Simulation summary

r2SCAN+rVV10 gives a surface Ir atom (bonded to 9 Ir, and to C of the adsorbate; 1.0 Å below the adsorbate-free surface's top heavy atom) beside intact adsorbed dicobalt hexacarbonyl tert-butylacetylene on 0.25 ML O(fcc)/Ir(111)-(2×2) (0.98 nm⁻² coverage) (remark: at best metastable, as a reacted form is lower) a shortest bond length Ir-Ir of 2.71 Å, a longest bond length Ir-Ir of 2.88 Å and a bond length Ir-C (to the adsorbate) of 2.07 Å.